| compound | symmetry | case | functional | remark | formation energy [eV per atom] |
|---|---|---|---|---|---|
| Cs$_2$MnCdBr$_6$ | P-6m2 | SL with (m, n) = (2, 2) | GGA-PBEsol | not the ground state | -1.4 |
| FeIr3 | Pm-3m | - | RPA@PBEsol | not the ground state; doubtful: it includes the strain energy of another functional's geometry | 0.0 |
| CaYPd$_4$Si$_2$P$_2$ | P4mm | SL with (m, n) = (1, 1) | r2SCAN meta-GGA | - | -1.0 |
| MgZnSn$_2$Sb$_4$ | I-4 | SL with (m, n) = (1, 1) | HSE06 hybrid DFT | - | -0.2 |
| Hf$_4$MnFeIr$_2$ | P4/mmm | SL with (m, n) = (1, 1) | SevenNet-0 (machine-learned potential) | - | -0.7 |
| MgHf$_2$ | R-3m | - | PET-MAD-S 1.6 (machine-learned potential) | - | 0.1 |
| Y2GaSn2 | Immm | - | GGA-PBEsol | - | -0.7 |
| CuAuS$_2$F$_2$ | P2/m | SL with (m, n) = (1, 1) | r²SCAN+D3(BJ)-ATM | - | -0.6 |
| MnIrPt$_2$ | P4/mmm | - | r2SCAN meta-GGA | not the ground state | -0.4 |
| AgIn | Pnma | - | r²SCAN+SOC | doubtful: it includes the strain energy of another functional's geometry | 0.0 |
| Lu$_6$Al$_2$CO | P4/mmm | SL with (m, n) = (1, 1) | r2SCAN meta-GGA | - | -1.0 |
| BaAuAs | P6$_3$/mmc | - | r2SCAN meta-GGA | - | -1.1 |